| formula | symmetry | case | functional | remark | result | experiment |
|---|---|---|---|---|---|---|
| Fe2Ga2O8V | Cm | - | r²SCAN+U | - | volume 11.3 Å³/atom | - |
| BiGaO3 | Pm | - | r²SCAN+rVV10 | - | energy of formation -1.73 eV/atom | - |
| In2Si2Sn3 | P1 | - | r2SCAN | - | volume 28.8 Å³/atom | - |
| Br2Co2O5Sr3 | Imm2 | - | the RPA on the spins' coupling (on r²SCAN+U's orbitals) | - | lead of parallel spins by the RPA -330 meV per magnetic atom | - |
| GeInSi | Cmcm | - | r2SCAN | - | net moment 0.00 μB/atom | - |
| N4NbNiTa2 | Pnnm | double counting: fixed, bands: r2scan, kelvin: 600 | r²SCAN+DMFT at 600 K with a fixed double counting, paramagnetic | - | paramagnet's gap by DMFT 0.0 eV | - |
| FeO5ScZn2 | Pc | - | r²SCAN+U | - | volume 11.6 Å³/atom | - |
| ZrMnB4 | P6/mmm | - | r2SCAN | - | volume 9.0 Å³/atom | - |
| ordered Sn0.5Ge0.5 | Pnnm | - | r2SCAN | - | density 5.52 g/cm³; energy above competing phases 30 meV/atom; cohesive energy 3.54 eV/atom; states at Fermi level 0.01 per eV per atom | - |
| CdO2Zr2 | I4/mmm | (103) surface plane | r2SCAN | - | work function 3.78 eV | - |
| CuMgMnPtSe4 | P3m1 | - | r²SCAN+rVV10 | - | largest atomic moment 4.38 μB; size of the spin polarisation at Fermi level 5 %; lead of parallel spins over the best other order -169 meV per magnetic atom | - |
| Cl6Cs2CuGa | Fm-3m | (221) surface plane | r2SCAN | perhaps lowered by a distortion | surface energy 0.14 J/m2 | - |
| NaPb3PmO5 | P-1 | - | r2SCAN | 4f levels left out | computed band gap 2.45 eV | - |
| K2AgMg4Ga4NOF24 | Pm | start: HSE06 | G₀W₀@HSE06 | - | least direct gap by G0W0 from HSE06 6.45 eV; excess of the least direct gap over the band gap by G0W0 from HSE06 0.00 eV | - |
| MnPRb | P4/nmm | - | r²SCAN+rVV10 | - | net moment 0.00 μB/atom | - |
| AgSSbTe | C2/m | - | HSE06 | - | computed least direct gap 1.33 eV; computed band gap with spin-orbit coupling 1.21 eV | - |
| AlB2Ir5Sc2 | P4/mbm | compare: mixture | LDA | - | volume in LDA 12.83 Å³ per atom; formation energy in LDA -0.946 eV per atom | - |
| NO2Ta2 | P6_3/m | - | r2SCAN | - | energy of formation -2.25 eV/atom | - |
| LaTiSbS6 | Pmc21 | - | r²SCAN+rVV10 | - | volume 22.0 Å³/atom | - |
| defect chalcopyrite zinc gallium selenide | - | - | r²SCAN+rVV10 | - | volume 23.7 Å³/atom | - |
| Mg3N3Sc | Pnma | - | r2SCAN | - | net moment 0.00 μB/atom | - |
| AgCu2O4Sb | Amm2 | - | r²SCAN+rVV10 | - | density 6.35 g/cm³; energy above competing phases 130 meV/atom; cohesive energy 4.08 eV/atom; states at Fermi level 0.02 per eV per atom | - |
| Cu3GaO3 | P6_3/mmc | - | r2SCAN | - | volume 11.3 Å³/atom | - |
| AlAs3Zn3 | P4_2/nmc | - | r²SCAN+rVV10 | - | net moment 0.00 μB/atom | - |
| AuGaHfO3 | R-3 | - | r2SCAN | - | energy of formation -2.22 eV/atom | - |
| GePtY | Imm2 | - | r2SCAN | - | energy given off on taking up N2 2.50 eV per molecule; mass that the first step takes up as N2 2.0 % | - |
| Ca3Sb4Y2 | P2_1/c | - | r2SCAN | - | volume 30.1 Å³/atom | - |
| HgNbSe3 | P1 | - | r²SCAN+rVV10 | - | net moment 0.00 μB/atom | - |
| CuMgNiO3 | Cm | - | r²SCAN+U | - | bulk modulus 174 GPa | - |
| pilsenite (Bi4Te3) | R-3m | - | r²SCAN+rVV10 | - | density 8.35 g/cm³; energy above competing phases -8 meV/atom; cohesive energy 2.73 eV/atom; states at Fermi level 0.02 per eV per atom | density = 8.45 g/cm³ (pilsenite) |
| AuCs8Ga3In5Tl3 | R-3 | - | r²SCAN+rVV10 | - | volume 40.7 Å³/atom | - |
| FeLi2O4Sn | I-4m2 | - | r²SCAN+U | - | volume 10.0 Å³/atom | - |